Simulation summary

compound & case & theory & remark & result \\
\hline
InGaZnO$_4$ with an amorphous structure & Zn atom (bonded to 4 O; 2.48 Å from the defect) at interstitial H (charge +1; as a hydroxyl; nearest metals Zn at 2.4 Å, Zn at 2.5 Å, Zn at 2.5 Å, In at 2.7 Å and Ga at 2.9 Å) & HSE06 on r²SCAN geometries & such values missed their lab check; a learned potential made the glass & C_Q(⁶⁷Zn) -27.0 MHz \\
SiH2(NEt2)2 adsorbed on α-cristobalite SiO2(101) with 4.9 Si-CH3 per nm² & coverage 0.61 per nm², intact & r²SCAN+rVV10 & not checked against measurements & binding energy to the surface (negative if bound) -0.57 eV \\